Computed values

B solute at the Σ9 (221)[11̄0] STGB in fcc Ir, with 1.13 solute atoms per square nanometre; RPBE (remark: the same calculation in r2SCAN missed its lab check); E_seg at the most stable site (reference: most stable site in bulk Ir, negative = bound) -1.55 eV